Boltzmann equation in r2SCAN+U, with Ga's mass set to 27 predicts that Y3Ga3Cr2O12 (Ia-3d) (temperature: 600, mass of: Ga, mass: 27.0) has a mean phonon Γ/ω at 600 K (r2SCAN+U BTE, atomic mass of one species altered) of 2.68 % and a ratio of four-phonon to total scattering for heat-transporting modes at T = 600 K in an r2SCAN+U BTE calculation with the mass of one atomic species altered of 5.0 %.